DFT results

aqueous cleavage of the Si-O bond of SiF3-OAs(OH)2 (a cluster model of arsenic-doped oxide) by F⁻, 3 added explicit waters, c(etchant) = 1 mol/L, along the associative path; r²SCAN-D4/SMD//B3LYP-D4 (remark: this method missed its lab check); Gibbs energy of the third intermediate relative to the separated reactants (adduct, 25 °C) -14.7 kJ/mol; Gibbs energy of the fourth transition state relative to the separated reactants (Si-O breaks, 25 °C) -11.9 kJ/mol; Gibbs energy of the product complex relative to the separated reactants (25 °C) -34.2 kJ/mol
hydrolytic Si–O bond scission by H3O⁺ in aqueous acid for silicon oxynitride modeled as the Si(NHSiH3)2(OH)-OSiH3 cluster, 3 added explicit waters, c(etchant) = 1 mol/L, along the associative path; PBE0-D3(BJ)/SMD//B3LYP-D4 (remark: this method missed its lab check); Gibbs energy of the third intermediate relative to the separated reactants (adduct, 25 °C) 36.7 kJ/mol; Gibbs energy of the fourth transition state relative to the separated reactants (2 H transfers, 25 °C) 56.8 kJ/mol; Gibbs energy of the fourth intermediate relative to the separated reactants (adduct, 25 °C) 52.1 kJ/mol; Gibbs energy of the fifth transition state relative to the separated reactants (Si-O breaks, 25 °C) 65.8 kJ/mol; Gibbs energy of the product complex relative to the separated reactants (25 °C) 15.5 kJ/mol
aqueous Si(OH)F2-OSiH3 + HF2⁻ reaction (Si–O cleavage, SiO2 cluster model), 2 added explicit waters, c(etchant) = 1 mol/L, along the associative path; r²SCAN-D4/SMD//B3LYP-D4 (remark: this method missed its lab check); Gibbs energy of the third intermediate relative to the separated reactants (adduct, 25 °C) -6.0 kJ/mol; Gibbs energy of the fourth transition state relative to the separated reactants (Si-O breaks, 25 °C) -0.9 kJ/mol; Gibbs energy of the product complex relative to the separated reactants (25 °C) -20.3 kJ/mol
HF2⁻-mediated Si–N bond breaking in the Si(NH2)2F-NHSiH3 cluster model of silicon nitride in water, 2 added explicit waters, c(etchant) = 1 mol/L, along the associative path; PBE0-D3(BJ)/SMD//B3LYP-D4 (remark: this method missed its lab check); Gibbs energy of the third intermediate relative to the separated reactants (adduct, 25 °C) -9.4 kJ/mol; Gibbs energy of the fourth intermediate relative to the separated reactants (adduct, 25 °C) 16.4 kJ/mol; Gibbs energy of the fifth transition state relative to the separated reactants (H transfer, 25 °C) 23.4 kJ/mol; Gibbs energy of the fifth intermediate relative to the separated reactants (adduct, 25 °C) 24.7 kJ/mol; Gibbs energy of the sixth transition state relative to the separated reactants (Si-N breaks, 25 °C) 26.8 kJ/mol; Gibbs energy of the product complex relative to the separated reactants (25 °C) -43.3 kJ/mol
aqueous cleavage of the Si-O bond of SiF3-OSiH3 (a cluster model of SiO2) by water (helped by NH4⁺), 3 added explicit waters, c(etchant) = 1 mol/L, along the associative path; ωB97M-V/SMD//B3LYP-D4 (remark: this method missed its lab check); Gibbs energy of the third intermediate relative to the separated reactants (adduct, 25 °C) 35.2 kJ/mol; Gibbs energy of the fourth transition state relative to the separated reactants (Si-O breaks, 25 °C) 41.2 kJ/mol; Gibbs energy of the product complex relative to the separated reactants (25 °C) 33.8 kJ/mol
Si-N bond breaking in silicon nitride (modeled by the cluster SiF3-NHSiH3) by H2O with assistance from F⁻ in aqueous solution, 3 added explicit waters, c(etchant) = 1 mol/L, along the associative path; DLPNO-CCSD(T)/CBS//B3LYP-D4 plus ωB97M-V/SMD solvation (remark: this method missed its lab check); Gibbs energy of the third intermediate relative to the separated reactants (adduct, 25 °C) -48.2 kJ/mol; Gibbs energy of the fourth transition state relative to the separated reactants (Si-F breaks, 25 °C) 26.9 kJ/mol; Gibbs energy of the fourth intermediate relative to the separated reactants (adduct, 25 °C) -11.1 kJ/mol; Gibbs energy of the fifth transition state relative to the separated reactants (Si-O forms, 25 °C) 9.2 kJ/mol; Gibbs energy of the fifth intermediate relative to the separated reactants (adduct, 25 °C) -9.6 kJ/mol; Gibbs energy of the sixth transition state relative to the separated reactants (Si-N breaks and H transfer, 25 °C) -0.8 kJ/mol
the aqueous cleavage of the Si-N bond of Si(NH2)3-N(CH3)SiH3 (a cluster model of SiCN) by water, 3 further explicit waters, in pure water, associative path; r²SCAN-D4/SMD//B3LYP-D4 (remark: this method missed its lab check); Gibbs energy of the third intermediate relative to the separated reactants (adduct, 25 °C) 49.8 kJ/mol; Gibbs energy of the fourth transition state relative to the separated reactants (Si-N breaks, 25 °C) 60.7 kJ/mol; Gibbs energy of the product complex relative to the separated reactants (25 °C) -64.2 kJ/mol
reaction in which H2PO4⁻ helps water split the Si–N bond of the silicon nitride model fragment SiF3-NHSiH3 in an aqueous medium, 3 added explicit waters, c(etchant) = 1 mol/L, along the associative path; ωB97M-V/C-PCM//B3LYP-D4 (remark: this method missed its lab check); Gibbs energy of the third intermediate relative to the separated reactants (adduct, 25 °C) -27.7 kJ/mol; Gibbs energy of the fourth intermediate relative to the separated reactants (adduct, 25 °C) -42.7 kJ/mol; Gibbs energy of the fifth transition state relative to the separated reactants (Si-O breaks, 25 °C) 4.5 kJ/mol; Gibbs energy of the fifth intermediate relative to the separated reactants (adduct, 25 °C) -16.1 kJ/mol; Gibbs energy of the sixth transition state relative to the separated reactants (Si-O forms, 25 °C) -0.5 kJ/mol; Gibbs energy of the sixth intermediate relative to the separated reactants (adduct, 25 °C) -23.8 kJ/mol
Si–O bond cleavage in Si(OH)F2-OSiH3 (a cluster model of SiO2) by aqueous F⁻ in the presence of NH4⁺, 3 additional explicit water molecules, 1 M preassociated etchant, associative pathway; ωB97M-V/SMD//B3LYP-D4 (remark: this method missed its lab check); Gibbs energy of the third intermediate relative to the separated reactants (adduct, 25 °C) 27.3 kJ/mol; Gibbs energy of the product complex relative to the separated reactants (25 °C) -7.6 kJ/mol
hydrolytic cleavage of the silicon–oxygen bond of the SiO2 model compound SiF3-OSiH3 by H3O⁺ in aqueous acid, 3 added explicit waters, c(etchant) = 1 mol/L, along the associative path; PBE0-D3(BJ)/SMD//B3LYP-D4 (remark: this method missed its lab check; probably too high, as the hydronium must stay beside the bond); Gibbs energy of the third intermediate relative to the separated reactants (adduct, 25 °C) 56.9 kJ/mol; Gibbs energy of the fourth transition state relative to the separated reactants (Si-O breaks, 25 °C) 65.9 kJ/mol; Gibbs energy of the product complex relative to the separated reactants (25 °C) 51.0 kJ/mol
Ga-O cleavage reaction in the wet etch of Ga silicate by aqueous HF2⁻ (model cluster Ga(OH)2(H2O)-OSi(OH)3), 3 extra explicit H2O, [etchant] = 1 M, incoming ligand coordinates to the metal first; LC-ωPBE-D3(BJ)/SMD//B3LYP-D4 (remark: this method missed its lab check; includes the metal's uptake of water; the metal may hold too few waters; forms with a further bridge, which can be much lower, were left out); Gibbs energy of the third intermediate relative to the separated reactants (with the bond whole and a new group other than water on the metal, 25 °C) -20.8 kJ/mol; Gibbs energy of the fourth transition state relative to the separated reactants (Ga-O breaks, 25 °C) -18.1 kJ/mol; Gibbs energy of the product complex relative to the separated reactants (25 °C) -23.4 kJ/mol
HCl-mediated Si–N bond cleavage in the Si(NH2)2(OH)-NHSiH3 cluster model of SiN_x in water, 3 additional explicit water molecules, 1 M preassociated etchant, associative pathway; ωB97M-V/C-PCM//B3LYP-D4 (remark: this method missed its lab check); Gibbs energy of the third intermediate relative to the separated reactants (adduct, 25 °C) 8.6 kJ/mol; Gibbs energy of the fourth transition state relative to the separated reactants (Si-N breaks and Si-Cl breaks, 25 °C) 15.2 kJ/mol; Gibbs energy of the product complex relative to the separated reactants (25 °C) -44.6 kJ/mol
the aqueous cleavage of the Si-O bond of Si(OH)F2-OSiH3 (a cluster model of SiO2) by water (helped by HF), 3 further explicit waters, etchant at 1 mol/L, associative path; r²SCAN-D4/SMD//B3LYP-D4 (remark: this method missed its lab check); Gibbs energy of the third intermediate relative to the separated reactants (adduct, 25 °C) 44.2 kJ/mol; Gibbs energy of the fourth transition state relative to the separated reactants (Si-O breaks, 25 °C) 47.3 kJ/mol; Gibbs energy of the product complex relative to the separated reactants (25 °C) 19.4 kJ/mol
HF-promoted Si–N hydrolysis of the silicon nitride model cluster Si(NH2)2F-NHSiH3 in water, 3 added explicit waters, c(etchant) = 1 mol/L, along the associative path; r²SCAN-D4/SMD//B3LYP-D4 (remark: this method missed its lab check); Gibbs energy of the third intermediate relative to the separated reactants (adduct, 25 °C) -51.8 kJ/mol; Gibbs energy of the fourth transition state relative to the separated reactants (Si-O forms, 25 °C) -39.0 kJ/mol; Gibbs energy of the fourth intermediate relative to the separated reactants (adduct, 25 °C) -39.6 kJ/mol; Gibbs energy of the fifth transition state relative to the separated reactants (2 H transfers, 25 °C) -39.5 kJ/mol; Gibbs energy of the fifth intermediate relative to the separated reactants (adduct, 25 °C) -44.7 kJ/mol; Gibbs energy of the sixth transition state relative to the separated reactants (2 H transfers, 25 °C) -37.8 kJ/mol